Computed values

Within WC+SOC, hexagonal TaVCo6 in P-6m2, No. 187 (8 GPa) is found to have a density of states within about 0.2 eV of the Fermi energy of 0.876 states/eV per atom.
Within PBE+D3(BJ), monoclinic Ti2P2As3Cl3 in Cm, No. 8 is found to have a density of states within about 0.2 eV of the Fermi energy of 0.548 states/eV per atom.
Si2CGe in P-4m2 was studied in LDA (VWN), where its density of states within about 0.2 eV of the Fermi energy equals 0.209 states/eV per atom.
Within BLYP, Ti4CN3 in Pm-3m (at 10 GPa) is found to have a density of states within about 0.2 eV of the Fermi energy of 0.395 states/eV per atom.
trigonal Au2CoIn in P3m1, No. 156 was studied in LDA, where its density of states within about 0.2 eV of the Fermi energy equals 0.929 states/eV per atom, its average electron speed at the Fermi level equals 2.704 10⁵ m/s, its spin polarisation near the Fermi level equals -62.88 % and its largest atomic spin magnetic moment equals 1.405 μ_B.
tetragonal CoPd3 in P4/mmm, No. 123 (8 GPa) was studied in LDA, where its density of states within about 0.2 eV of the Fermi energy equals 0.992 states/eV per atom, its average electron speed at the Fermi level equals 3.699 10⁵ m/s, its spin polarisation near the Fermi level equals -43.21 % and its largest atomic spin magnetic moment equals 1.945 μ_B. Experimentally, CoPd3 (phase not stated) at ambient pressure has an ordered moment of 1.92 μB (for Co, neutron diffraction).
trigonal PtSeS in P3m1, No. 156 (under biaxial strain of +1.5% in the (0001) plane) was studied in rev-vdW-DF2, where its density of states within about 0.2 eV of the Fermi energy equals 0.233 states/eV per atom, its ΔE vs. the undeformed cell equals 5.133 meV per atom and its average in-plane stress (tensile positive) equals 2.689 GPa.
monoclinic MgCd2 in C2/m, No. 12 (under biaxial strain of +2% in the (001) plane) was studied in GGA-PBE, where its density of states within about 0.2 eV of the Fermi energy equals 0.301 states/eV per atom.
Within LDA, LaMnGa2 in P4/mmm (+2.4% biaxial strain in the (001) plane) is found to have a density of states within about 0.2 eV of the Fermi energy of 0.925 states/eV per atom, a spin polarisation near the Fermi level of -32.80 % and a largest atomic spin magnetic moment of 3.010 μ_B.
monoclinic PdNi3Si4 in Pm, No. 6 (under biaxial strain of +2.25% in the (100) plane) was studied in r²SCAN, where its density of states within about 0.2 eV of the Fermi energy equals 0.298 states/eV per atom.
hexagonal HfNbN2 in P-6m2, No. 187 was studied in LDA, where its density of states within about 0.2 eV of the Fermi energy equals 0.344 states/eV per atom and its average electron speed at the Fermi level equals 4.586 10⁵ m/s.
cubic MoCo2Al in Fm-3m, No. 225 (-3% uniaxial deformation along [001]) was studied in LDA, where its density of states within about 0.2 eV of the Fermi energy equals 1.166 states/eV per atom, its average electron speed at the Fermi level equals 2.065 10⁵ m/s, its spin polarisation near the Fermi level equals -31.74 %, its largest atomic spin magnetic moment equals 0.692 μ_B, its ΔE vs. the undeformed cell equals 0.691 meV per atom and its uniaxial stress σ (positive in tension) equals -1.471 GPa.
Within GGA-PBE, TaZrN2 in P3m1 (at 1.5 GPa) is found to have a density of states within about 0.2 eV of the Fermi energy of 0.715 states/eV per atom and an average electron speed at the Fermi level of 2.899 10⁵ m/s.
trigonal WMoN2 in P-3m1, No. 164 (+0.5% uniaxial deformation along [0001]) was studied in rSCAN, where its density of states within about 0.2 eV of the Fermi energy equals 0.425 states/eV per atom and its average electron speed at the Fermi level equals 7.577 10⁵ m/s.
tetragonal LaTiO2Se in P4/mmm, No. 123 (at the lattice parameters of LaTiO2S) was studied in SCAN, where its density of states within about 0.2 eV of the Fermi energy equals 0.341 states/eV per atom.
Within GGA-PBEsol, rhombohedral TiCrC2 in R-3m, No. 166 is found to have a density of states within about 0.2 eV of the Fermi energy of 0.479 states/eV per atom and an average electron speed at the Fermi level of 2.877 10⁵ m/s.
Within PW91, cubic TaAlCo4 in F-43m, No. 216 is found to have a density of states within about 0.2 eV of the Fermi energy of 1.214 states/eV per atom.
KAlZr2O6 in Fm-3m was studied in TPSS, where its density of states within about 0.2 eV of the Fermi energy equals 0.464 states/eV per atom.
Within rSCAN, RuNiAl3 in I4mm (at 5 GPa) is found to have a density of states within about 0.2 eV of the Fermi energy of 0.298 states/eV per atom.
cubic ZrN was studied in LDA, where its density of states within about 0.2 eV of the Fermi energy equals 0.316 states/eV per atom and its average electron speed at the Fermi level equals 10.69 10⁵ m/s.
CoRu in R-3m (on the lattice of CoFe) was studied in LDA, where its density of states within about 0.2 eV of the Fermi energy equals 0.938 states/eV per atom, its average electron speed at the Fermi level equals 5.673 10⁵ m/s and its largest atomic spin magnetic moment equals 0.000 μ_B.
Within r²SCAN, tetragonal RbLi2BaSe4 in I4mm, No. 107 (remark: doubtful) is found to have a density of states within about 0.2 eV of the Fermi energy of 0.233 states/eV per atom.
AuCu3Sn4 in P2/m (+1.5% biaxial strain in the (001) plane) was studied in PBEsol+D3(BJ)+SOC, where its density of states within about 0.2 eV of the Fermi energy equals 0.331 states/eV per atom.
Within GGA-PBEsol, rock-salt ZnTe is found to have a density of states within about 0.2 eV of the Fermi energy of 0.496 states/eV per atom and an average electron speed at the Fermi level of 6.754 10⁵ m/s.
rhombohedral NiCu3 in R-3m, No. 166 (under biaxial strain of -1% in the (0001) plane) was studied in GGA-PBE, where its density of states within about 0.2 eV of the Fermi energy equals 0.526 states/eV per atom, its average electron speed at the Fermi level equals 5.374 10⁵ m/s and its ΔE vs. the undeformed cell equals 2.998 meV per atom.
Within GGA-PBE, rhombohedral Hf2Ti3N5 in R-3m, No. 166 (uniaxially strained by -1.5% along [0001], zero transverse strain) is found to have a density of states within about 0.2 eV of the Fermi energy of 0.395 states/eV per atom, a ΔE vs. the undeformed cell of 3.483 meV per atom and a uniaxial stress σ (positive in tension) of -7.001 GPa.
Within LDA (VWN), rhombohedral CoNiSi4 in R-3m, No. 166 (under biaxial strain of +2% in the (0001) plane) is found to have a density of states within about 0.2 eV of the Fermi energy of 0.199 states/eV per atom.
Within PW91, Li4InGe in P-6m2 is found to have a density of states within about 0.2 eV of the Fermi energy of 0.325 states/eV per atom.
Within LAK, orthorhombic HfWFe2 in Pmmm, No. 47 (at the lattice parameters of HfWRu2) is found to have a density of states within about 0.2 eV of the Fermi energy of 0.838 states/eV per atom, an average electron speed at the Fermi level of 3.268 10⁵ m/s, a spin polarisation near the Fermi level of 1.73 % and a largest atomic spin magnetic moment of 2.644 μ_B.
Ba2MnNiO6 in P4/mmm (-0.5% uniaxial strain along [110]) was studied in revPBE, where its density of states within about 0.2 eV of the Fermi energy equals 0.976 states/eV per atom, its spin polarisation near the Fermi level equals -2.31 % and its largest atomic spin magnetic moment equals 2.430 μ_B.
La2CoO4 in I4/mmm (+2% biaxial strain in the (001) plane) was studied in LAK, where its density of states within about 0.2 eV of the Fermi energy equals 0.097 states/eV per atom, its spin polarisation near the Fermi level equals -27.55 % and its largest atomic spin magnetic moment equals 2.400 μ_B. In the lab, unstrained La2CoO4 (Cmce) shows an ordered moment of 2.9 μB (for Co).
tetragonal Cu in I4/mmm, No. 139 was studied in rSCAN, where its density of states within about 0.2 eV of the Fermi energy equals 0.301 states/eV per atom and its average electron speed at the Fermi level equals 11.28 10⁵ m/s.